{"compound": "Al4PAs3", "space_group": "Pmm2, no. 25", "method": "HSE06", "theoretical band gap [eV]": 2.02}